{"formula": "BaAg2S2", "sg": "No. 164", "case": "(10-12)-oriented surface, terminated by S over Ag, from the bulk band edges", "xc": "hybrid DFT (HSE06)", "CBM depth below vacuum [eV]": 3.1}
{"formula": "monoclinic hafnium(IV) oxide", "case": "nitrogen-on-oxygen substitution adjacent to a strontium-on-hafnium substitution", "xc": "hybrid DFT (HSE06)", "remark": "N_O–Sr_Hf(0) has rearranged away from the named sites; the host may rearrange around N_O–Sr_Hf(0); the host may rearrange around Sr_Hf(0)", "binding energy of the complex (positive = bound) for neutral pair from neutral constituents [eV]": 2.73}
{"formula": "MgCd3O4", "sg": "Pmmm", "case": "V on Mg's site", "xc": "r2SCAN with HSE06 band edges", "remark": "further charges may be stable; Its formation energy is below zero at every Fermi level, so either the crystal takes up this defect in bulk, or a competing phase that would limit it isn't listed", "E_ZPL (hole capture, initial charge +2) [eV]": 0.84, "reorganization energy for hole capture by the q = +2 defect [eV]": 0.67, "avg. phonon energy (h⁺ capture at q = +2) [meV]": 53, "lower bound on the HR factor for hole capture at charge +2": 12.5, "classical barrier for nonradiative hole capture in charge state +2 [eV]": 0.01}
{"formula": "Mg2TeS", "sg": "No. 156", "case": "interstitial sulfur", "xc": "r2SCAN+rVV10 with HSE06 band edges", "remark": "further charges may be stable", "(0/2-) CTL above the VBM [eV]": 1.20, "(0/2-) CTL below the CBM [eV]": 1.20}